When the dissociation of adsorbed CNC(CH₃)NC into adsorbed CNC(CH₂)NC and H on O-precovered Rh(111) (9.9 O atoms per nm²) (lateral cell area: 1.01 nm²) is calculated with RPBE//rev-vdW-DF2 (remark: the layer rearranges into a higher form than its reference, and a lower one may exist; the search may have missed a lower arrangement of the layer), the activation energy (Ea) relative to the adsorbed reactant state is 2.69 eV, the ETS − E(separately adsorbed products) is 1.49 eV and the ΔETS relative to the clean surface (gas-phase reference for both) is 2.70 eV.
When the reaction PH3* → PH2* + H* on Ni/Si-terminated NiSi(010) (axes b < a < c) is calculated with RPBE//rev-vdW-DF2, the activation energy (Ea) relative to the adsorbed reactant state is 0.49 eV and the saddle-point energy with respect to the gaseous reactant is -0.02 eV.
We ran r2SCAN+rVV10//rev-vdW-DF2 on the reaction SiBr* → Br* + Si* on Si-terminated C49-TiSi2(021) (axes a < c < b) (remark: the same calculation in rev-vdW-DF2 missed its lab check) and found that its activation energy (Ea) relative to the adsorbed reactant state is 0.64 eV.
We ran r2SCAN+rVV10//rev-vdW-DF2 on the elementary step Nb(CO)* → Nb* + CO* on the Si-terminated NbSi₂(101̄2) slab (remark: the same calculation in rev-vdW-DF2 missed its lab check; the surface itself rearranges) and found that its activation energy (Ea) relative to the adsorbed reactant state is 0.90 eV.
We ran r2SCAN+rVV10//rev-vdW-DF2 on the reaction MoH2Cp2* → MoH2(cyclo[CCHCHCHCH])(Cp)* + H* on Mo(110) precovered with 11.4 H per nm² (lateral cell area: 1.75 nm²) (remark: the same calculation in rev-vdW-DF2 missed its lab check on clean surfaces' barriers; an adsorbed state may be short-lived; the barrier may be far too high, as the path may not begin at the reactant's lowest pose) and found that its activation energy (Ea) relative to the adsorbed reactant state is 1.01 eV.
When the surface reaction SiH₂CH₂CHCH₂* → SiHCH₂CHCH₂* + H* on the Si-terminated PtSi(011) surface (axes b < a < c) is calculated with RPBE//rev-vdW-DF2, the activation energy (Ea) relative to the adsorbed reactant state is 0.26 eV.
We ran optB88-vdW//rev-vdW-DF2 on the dissociation of adsorbed CH₃C(O)CHCCH into adsorbed CH₂C(O)CHCCH and H on the Al/Ir-terminated IrAl(110) surface (remark: the same calculation in rev-vdW-DF2 missed its lab check) and found that its activation energy (Ea) relative to the adsorbed reactant state is 0.99 eV.
We ran optB88-vdW//rev-vdW-DF2 on the reaction CH2NH* → CH2* + NH* on Ni(111) (remark: the same calculation in rev-vdW-DF2 missed its lab check) and found that its activation energy (Ea) relative to the adsorbed reactant state is 0.81 eV and its saddle-point energy with respect to the gaseous reactant is -0.43 eV.
When *SiHBr₃ → *SiBr₃ + *H on Mo₃Si(110) (Si-terminated) is calculated with rev-vdW-DF2 (remark: this method missed its lab check; the barrier may be too low, as DFT didn't follow the whole path; it probably has a faster way to split), the activation energy (Ea) relative to the adsorbed reactant state is 0.34 eV and the saddle-point energy with respect to the gaseous reactant is -0.27 eV.
When the decomposition of surface-bound CH₃CHO to surface-bound CH₃CO and hydrogen adatom on Ru(0001) is calculated with optB88-vdW//rev-vdW-DF2 (remark: the same calculation in rev-vdW-DF2 missed its lab check), the activation energy (Ea) relative to the adsorbed reactant state is 0.15 eV and the saddle-point energy with respect to the gaseous reactant is -1.07 eV.
We ran r2SCAN+rVV10//rev-vdW-DF2 on *Al(CH₃)₂BrCl → *Al(CH₃)₂Br + *Cl on Al₃Ti(110) (Al-terminated) (remark: the same calculation in rev-vdW-DF2 missed its lab check; the path may rise further; only an estimate, as no saddle converged; further bonds break past the saddle) and found that its activation energy (Ea) relative to the adsorbed reactant state is 0.56 eV.
We ran RPBE//rev-vdW-DF2 on the dissociation of adsorbed CHNH into adsorbed CNH and H on the Co/Si-terminated CoSi(100) surface and found that its activation energy (Ea) relative to the adsorbed reactant state is 0.85 eV.
When the reaction Ni(tmeda)(C2H5)Cl* → Ni(tmeda)Cl* + C2H5* on Al/Ni-terminated NiAl(110) (tmeda: tetramethylethylenediamine) is calculated with r2SCAN+rVV10//rev-vdW-DF2 (remark: the same calculation in rev-vdW-DF2 missed its lab check), the activation energy (Ea) relative to the adsorbed reactant state is 0.75 eV.
We ran r2SCAN+rVV10//rev-vdW-DF2 on the reaction Ru(chd)(CO)* → Ru(chd)* + CO* on Al-terminated RuAl(100) (chd: 1,3-cyclohexadiene) (remark: the same calculation in rev-vdW-DF2 missed its lab check; the saddle has no imaginary mode on a rigid slab) and found that its activation energy (Ea) relative to the adsorbed reactant state is 1.76 eV.
When fluorine transfer from adsorbed SiF₃N(CH₃)₂ to the Si-terminated (101̄1) surface of hexagonal MoSi₂ to form adsorbed SiF₂N(CH₃)₂ is calculated with RPBE//rev-vdW-DF2 (remark: the reactant is unbound in this method, so this means little), the activation energy (Ea) relative to the adsorbed reactant state is 1.47 eV.
When the reaction Ir(acac)(CO)2* → Ir(CH3C(O)CC(CH3)O)(CO)2* + H* on Ir(111) precovered with 5.6 CO per nm² (1.61 nm² cell, acac: acetylacetonate) is calculated with rev-vdW-DF2 (remark: this method missed its lab check on clean surfaces' barriers), the activation energy (Ea) relative to the adsorbed reactant state is 1.14 eV, the ETS − E(separately adsorbed products) is 1.50 eV and the saddle-point energy with respect to the gaseous reactant is -0.96 eV.
When the reaction N(CH3)2* → CH3NCH2* + H* on Si-terminated NiSi2(111) is calculated with RPBE//rev-vdW-DF2, the activation energy (Ea) relative to the adsorbed reactant state is 1.03 eV.
We ran RPBE//rev-vdW-DF2 on the reaction Mo(C6H6)* → Mo* + C6H6* on Mo/N-terminated β-Mo2N(001) (remark: DFT didn't follow the whole path) and found that its activation energy (Ea) relative to the adsorbed reactant state is 1.17 eV.
We ran r2SCAN+rVV10//rev-vdW-DF2 on the reaction Ru(chd)(CO)* → Ru(chd)* + CO* on Ru/Si-terminated CsCl-type RuSi(110) (chd: 1,3-cyclohexadiene) (remark: the same calculation in rev-vdW-DF2 missed its lab check) and found that its activation energy (Ea) relative to the adsorbed reactant state is 0.72 eV.
When the decomposition of surface-bound SiCl₄ to surface-bound SiCl₃ and chlorine adatom on W(110) is calculated with rev-vdW-DF2 (remark: this method missed its lab check; the saddle is mainly another motion than the bond's breaking), the activation energy (Ea) relative to the adsorbed reactant state is 0.07 eV and the saddle-point energy with respect to the gaseous reactant is -0.52 eV.
We ran r2SCAN+rVV10//rev-vdW-DF2 on the reaction BHOC(CH3)(CHC(CH3)(O))* → acac* + BH* on Cu(111) (acac: acetylacetonate) (remark: the same calculation in rev-vdW-DF2 missed its lab check) and found that its activation energy (Ea) relative to the adsorbed reactant state is 1.04 eV.
We ran optB88-vdW//rev-vdW-DF2 on breakdown of Ti(CH₃)(NH₂)Cl₃ already adsorbed on N/Ti-terminated TiN(100) into Ti(CH₃)Cl₃* and NH₂* (remark: the same calculation in rev-vdW-DF2 missed its lab check) and found that its activation energy (Ea) relative to the adsorbed reactant state is 1.15 eV.
When Ta(NH₂)F* → TaF* + NH₂* on the N-terminated ε-TaN(101̄1) surface is calculated with r2SCAN+rVV10//rev-vdW-DF2 (remark: the same calculation in rev-vdW-DF2 missed its lab check), the activation energy (Ea) relative to the adsorbed reactant state is 0.70 eV.
When CH₃CH₂CH₂C_ads → CH₃CH₂CHC_ads + H_ads on aluminum-terminated theta-phase CuAl₂(001) is calculated with optB88-vdW//rev-vdW-DF2 (remark: the same calculation in rev-vdW-DF2 missed its lab check; the surface itself rearranges), the activation energy (Ea) relative to the adsorbed reactant state is 1.13 eV.